Compound & Symmetry & System & Theory & Remark & Classical activation energy for electron capture at charge -2, from the CC diagram [eV] & Marcus barrier for conduction-band electron capture by the -2 charge state [eV] \\
\hline
α-quartz SiO2 & P3221 & B on Si's site next to Ge on Si's site, net spin 1 μB at charge -2 and 0 μB at charge -3, in a metastable form at charge -3 & DD-r2SCAN & one charge is never the lowest (negative U); the pair isn't bound at some charges; an unsure charge correction; one vibration describes it poorly; such barriers missed their lab check, and real ones can be far lower & 0.27 & 0.08 \\